According to PBEsol, MgSc2HfO6 (R3) (remark: doubtful) has a hole effective mass (harmonic mean over directions) of 1.351 m0.
According to LDA, Co2 Hf1 Zn1 Zr1 (Imm2, no. 44) (+1.5% axial strain in the [010] direction) has a mean density of states in a window of roughly ±0.2 eV centred on E<sub>F</sub> of 0.902 states/eV per atom.
According to PBEsol, H6 Ir1 Pb1 Rb1 (P3m1, no. 156) has a conduction-band effective mass of 0.75 m0.
At the PBEsol level, Al2 Ga1 In1 N4 (P-42m, no. 111) shows an average volume per atom of 11.8 Å³/atom.